[rev-vdW-DF2] cyclo[C(CH2CH3)CH2CH2CH2CH](ads) on RuAl(110), Al/Ru-terminated (remark: this method missed its lab check on binding energies): harmonic Gibbs free energy of adsorption at 10 Pa and 200 °C = -0.08 eV, harmonic Gibbs free energy of adsorption at 10 Pa and 300 °C = 0.21 eV, harmonic Gibbs free energy of adsorption at 10 Pa and 400 °C = 0.49 eV
[RPBE//rev-vdW-DF2] adsorbed AlCl3 on Al-terminated Ni2Al3(10-11) (remark: the same calculation in rev-vdW-DF2 missed its lab check on binding energies): harmonic Gibbs free energy of adsorption at 10 Pa and 200 °C = -0.56 eV, harmonic Gibbs free energy of adsorption at 10 Pa and 300 °C = -0.31 eV, harmonic Gibbs free energy of adsorption at 10 Pa and 400 °C = -0.07 eV
[r2SCAN+rVV10//rev-vdW-DF2] AlH2(iPr-amd) adsorbed on Al-terminated NiAl(100), iPr-amd: N,N'-diisopropylacetamidinate (remark: the same calculation in rev-vdW-DF2 missed its lab check on binding energies; some starts fell apart, so it may be short-lived): harmonic Gibbs free energy of adsorption at 10 Pa and 200 °C = -1.74 eV, harmonic Gibbs free energy of adsorption at 10 Pa and 300 °C = -1.39 eV, harmonic Gibbs free energy of adsorption at 10 Pa and 400 °C = -1.05 eV
[RPBE//rev-vdW-DF2] Cl* on Rh(100) (remark: the same calculation in rev-vdW-DF2 missed its lab check on binding energies): harmonic Gibbs free energy of adsorption at 10 Pa and 200 °C = -2.16 eV, harmonic Gibbs free energy of adsorption at 10 Pa and 300 °C = -1.96 eV, harmonic Gibbs free energy of adsorption at 10 Pa and 400 °C = -1.75 eV
[optB88-vdW//rev-vdW-DF2] cyclo[CH2CH2CH2CH2CHCH] adsorbed on a Mo/Si-terminated tetragonal MoSi2(110) slab (remark: the same calculation in rev-vdW-DF2 missed its lab check on binding energies): harmonic Gibbs free energy of adsorption at 10 Pa and 200 °C = 0.06 eV, harmonic Gibbs free energy of adsorption at 10 Pa and 300 °C = 0.35 eV, harmonic Gibbs free energy of adsorption at 10 Pa and 400 °C = 0.63 eV
[rev-vdW-DF2] N2 on Al/Cu-terminated η2-CuAl(001) (axis setting b < c < a) (remark: this method missed its lab check on binding energies): harmonic Gibbs free energy of adsorption at 10 Pa and 200 °C = 0.83 eV, harmonic Gibbs free energy of adsorption at 10 Pa and 300 °C = 1.04 eV, harmonic Gibbs free energy of adsorption at 10 Pa and 400 °C = 1.24 eV
[rev-vdW-DF2] cyclo[C(CH2CH3)CH2CH2CH2CH](ads) on CoSi2(110), Co/Si-terminated (remark: this method missed its lab check on binding energies): harmonic Gibbs free energy of adsorption at 10 Pa and 200 °C = 0.23 eV, harmonic Gibbs free energy of adsorption at 10 Pa and 300 °C = 0.52 eV, harmonic Gibbs free energy of adsorption at 10 Pa and 400 °C = 0.81 eV
[rev-vdW-DF2] CH2CO on the Ni/Si-terminated NiSi(010) surface (b < a < c setting) (remark: this method missed its lab check on binding energies): harmonic Gibbs free energy of adsorption at 10 Pa and 200 °C = -1.13 eV, harmonic Gibbs free energy of adsorption at 10 Pa and 300 °C = -0.84 eV, harmonic Gibbs free energy of adsorption at 10 Pa and 400 °C = -0.56 eV